DFT results

Crystal; Symmetry; Case; Functional; Remark; Calculated energy gap [eV]; experimental value
CsO2Cl; Cmcm; -; mTASK; -; 4.66; -
Ir5Ni3; I-4m2; -2.4% biaxial strain in the (001) plane, other dimensions held; HSE; -; 0.00; -
Mn7Ge; Fm-3m; -; TM; -; 0.00; -
Ag12Sn2BiSb; I4/mmm; -; GGA-PBEsol; -; 0.00; -
Ta6V2Pd; Immm; +1.5% uniaxial strain along [010]; r²SCAN; -; 0.00; -
ordered PbS0.25Te0.75; P4/mmm; +2% uniaxial strain along [001]; HSE; -; 0.57; -
Ag3PSe4; Pmn21; +0.8% biaxial strain in the (100) plane; HSE; doubtful: this method may have relaxed the cell to another structure than the given one; 1.31; -
Pd2As; Cmc21; -; LDA; -; 0.00; Pd2As (Fe2P type (C22), P-62m): band gap 0 eV (a metal, no gap)
Hf4ZnGaN2; P-6m2; +1% uniaxial strain along [11-20]; BEEF-vdW; -; 0.00; -
LaYNi2Ge4; Amm2; +1.5% biaxial strain in the (001) plane; N12; -; 0.00; -
Sc2S3; Fddd; -; r²SCAN; -; 1.38; band gap 2.8 eV
ordered Li0.5Na0.5AlSe2; Pmm2; -; HSE; -; 2.82; -
Ba2HfTaO6; P4/mmm; +2% biaxial strain in the (110) plane; PBEsol+SOC; -; 0.00; -
TiNb4C4; I4/m; +2% uniaxial strain along [110]; HSE03; -; 0.00; -
FeCo2Pt5; Imma; -; PBEsol+DMFT; -; 0.00; -
Hf4Nb3C6; R-3m; on the lattice of Al4Nb3C6; r²SCAN; -; 0.00; -
Ta5Mo2; R-3m; -; r²SCAN; -; 0.00; -
C6H6INO; P21; at 1 GPa; vdW-DF-cx; -; 3.12; -
Sn4SiC3; P-6m2; -; HSE; -; 0.00; -
ordered NaGaAs0.75P0.25; P1; -; EV93; -; 0.57; -
Cs2MnF5; P4/mmm; +1.5% biaxial strain in the (001) plane, other dimensions held; LDA; "not the ground state; doubtful: the gap is so narrow that the bands may be crossed or inverted"; 0.10; -
HfTiNbGa; P4mm; -; r²SCAN+SOC; -; 0.00; -
Ni2InSn3; P42/mcm; -; AM05; -; 0.00; -
KrF3; P21/c; -; evGW@r²SCAN; -; 8.06; -